First-principles data

| compound | symmetry | system | method | remark | result |
|---|---|---|---|---|---|
| alpha-PbO2-type zinc fluoride | - | - | GLLB-SC | doubtful | hole mass (harmonic mean over directions) 5.572 m_e |
| InGa2Al2P5 | Imm2, #44 | (010) biaxial strain, ε = -1.2% | revTPSS | - | hole mass (harmonic mean over directions) 0.280 m_e |
| ordered Ge0.5Si0.5O2 | P2_1/c, #14 | uniaxially strained by +0.5% along [010] | PW91 | doubtful: the differences between the cells may be largely numerical noise or rounding | hole mass (harmonic mean over directions) 1.323 m_e |
| Pb2ZrSnO6 | R3m | +0.8% biaxial strain in the (0001) plane | LDA | - | hole mass (harmonic mean over directions) 0.835 m_e; energy relative to the unstrained cell 1.251 meV/atom; mean in-plane stress, positive in tension 2.232 GPa |
| cubic perovskite yttrium orthoaluminate | - | - | r²SCAN | - | hole mass (harmonic mean over directions) 0.756 m_e; shear modulus (Hill average) 154.4 GPa; Young's modulus (Hill average) 376.0 GPa; energy relative to the R-3c structure 95.70 meV/atom; Poisson's ratio (Hill average) 0.217 |
| Hf2TiO6 | P-3m1 | - | r²SCAN+rVV10 | - | hole mass (harmonic mean over directions) 0.698 m_e |
| KScAg4O4 | I-4m2, #119 | at 10 GPa | GGA-PBEsol | doubtful | hole mass (harmonic mean over directions) 1.539 m_e |
| SiWO5 | I4mm, #107 | - | LDA | doubtful | hole mass (harmonic mean over directions) 1.373 m_e |
| In2SiO5 | Pnma, #62 | - | PBE+D4 | doubtful | hole mass (harmonic mean over directions) 3.626 m_e |
| ordered In0.5Al0.5N | P3m1, #156 | - | PW91 | - | hole mass (harmonic mean over directions) 0.503 m_e |
| Sc2InAl3Cd3O12 | Cm, #8 | - | GGA-PBEsol | doubtful | hole mass (harmonic mean over directions) 3.417 m_e |
| ordered Mg0.125Zn0.875O | Pm, #6 | uniaxially strained by +1.6% along [010] | LDA | - | hole mass (harmonic mean over directions) 0.554 m_e |